Simulation summary

[r²SCAN] Ir₂MgTa (001) (I4/mmm), top layer half a plane of MgTa, then 2 Ir: surface energy = 2.8 J m⁻²
[r2SCAN+U] Mo₃O₈Zn₂ (112̄0) (P6₃mc), top layer O, then half a plane of O and Mo: surface energy = 1.4 J m⁻²
[r²SCAN] Cs₃HO₈Se₂ (100) (P2₁/m), top layer 2 Cs, then 2 O: surface energy = 0.1 J m⁻²
[r²SCAN] CSiV₃ (130) (Cmcm), top layer Si, then V: surface energy = 2.0 J m⁻²
[r²SCAN] F₆Ga₂Mg (111̄) (C2/c), top layer half a plane of Ga₂F₂, then Ga: surface energy = 0.4 J m⁻²
[r²SCAN] rocksalt calcium sulfide (110), top layer CaS, then CaS: surface energy = 1.1 J m⁻²
[r²SCAN] Dion–Jacobson BiCsNb₂O₇ (100), top layer half a plane of Cs, then O: surface energy = 0.3 J m⁻²
[r²SCAN] MnNi₄ (121) (I4/m), top layer MnNi₄, then MnNi₄: surface energy = 2.0 J m⁻²
[r²SCAN] Mg₂NbRh₃ (101̄0) (P3̄m1), top layer MgRh, then NbRh: surface energy = 2.0 J m⁻²
[r²SCAN] platinum pernitride (100) (Pa3̄), top layer N, then Pt: surface energy = 2.4 J m⁻²
[r²SCAN] MgPd5As (P4/mmm), (112) surface, ending in 2 Pd over MgPdAs: surface energy = 1.3 J m⁻²
[r²SCAN] hcp magnesium (101̄1) (P6₃/mmc), top layer Mg, then Mg: surface energy = 0.7 J m⁻² [lab value: Mg (P63/mmc): mean surface energy = 0.79 J/m²]
[r²SCAN] NiPt3 (P4/mmm), (100) surface, ending in half a plane of NiPt over 2 Pt: surface energy = 2.0 J m⁻²
[r²SCAN] Ba₃N₈O₆P₆ (0001) (P3̄), top layer half a plane of Ba, then Ba and 3 O: surface energy = 0.9 J m⁻²
[r²SCAN] ScGaO3 (P63cm), (11-20) surface, ending in Ga3O5 over O: surface energy = 1.1 J m⁻²
[r²SCAN] TiMoC2 (R-3m), (10-14) surface, ending in TiMoC2 over TiMoC2: surface energy = 1.4 J m⁻²
[r²SCAN] HfGe2O6 (C2/c), (11-1) surface, ending in O over Ge: surface energy = 0.9 J m⁻²
[r2SCAN+rVV10] C2H6CdO6 (P21/c), (001) surface, ending in HO over half a plane of H, H and CO: surface energy = 0.3 J m⁻²
[r2SCAN+rVV10] In₂S₃Sn₂ (221) (C2/c), top layer half a plane of In₄Sn₄S₂, then S: surface energy = 0.4 J m⁻²
[r²SCAN] beta-V2N (P-31m), (10-10) surface, ending in half a plane of V2N over V2N: surface energy = 3.0 J m⁻²
[r²SCAN] CaLi₂ (100) (Fd3̄m), top layer half a plane of Li, then Ca: surface energy = 0.6 J m⁻²
[r²SCAN] Ag2CO3 (P21/m), (11-1) surface, ending in Ag over 2 O: surface energy = 0.3 J m⁻²
[r²SCAN] Ir₃Ni₄ (101) (I4/mmm), top layer Ni, then Ir, Ni, Ir, Ni and Ir: surface energy = 2.5 J m⁻²
[r²SCAN] SrZrP2 (R-3m), (10-14) surface, ending in P over SrZr: surface energy = 0.6 J m⁻²